r²SCAN+D3(BJ)-ATM run on CaHfAg2Sb4 (P4mm), neutral Ca_i, 32 atoms per supercell, pure elements as reference (remark: doubtful: it includes the strain energy of another functional's geometry) finished: formation energy E_f = 0.9 eV
r²SCAN+D3(BJ) run on 1T-stannic sulfide, Br_S, 1 in every 18 substituted finished: substitutional energy = 0.2 eV
DFT-LDA run on Ag2HgSe2 (C2/m), neutral Hg_i, 35 atoms per supercell, pure elements as reference (remark: doubtful: it includes the strain energy of another functional's geometry) finished: formation energy E_f = 0.2 eV
r²SCAN+SOC run on V5Ga2C3 (R-3m), neutral antisite vanadium on the gallium sublattice, 40 atoms per supercell, pure elements as reference (remark: doubtful: it includes the strain energy of another functional's geometry) finished: formation energy E_f = 1.0 eV
DFT (PBEsol) run on La2I5 (P21/m) finished: N(E) within ~0.4 eV of E_F = 0.502 states/eV per atom
r²SCAN+D4 run on (100) In2GaTe2Se surface (I4mm), 4.2 Å thick layer finished: γ_surf = 0.3 J/m2
DFT-LDA run on MgZn7O8 (Cm), neutral V_Zn (site 5 of 7), supercell size: 32 atoms (remark: doubtful: the moment doesn't fit the electron count, so bands are partly filled on this k-mesh) finished: total spin magnetic moment of the cell = 1.812 Bohr magnetons, largest local spin magnetic moment μ_spin = 0.411 Bohr magnetons
DFT-LDA run on Ti3Sb (I4/mcm) finished: N(E) within ~0.4 eV of E_F = 1.093 states/eV per atom